ωB97X-D3(BJ) run on gaseous CoCp(CO)(NMe3)⁺, doublet, cation of: carbonyl(cyclopentadienyl)(trimethylamine)cobalt finished: min. Co-C distance (centre to ligand) = 1.835 Å, largest Co–C separation between centre and ligand = 2.137 Å, d(Co–N) = 2.004 Å, angle at Co between C and the center of the Cp ring = 124 degrees, angle subtended at Co by C and N = 98 degrees, Cnt–Co–N angle (Cnt = cyclopentadienyl centroid) = 136 degrees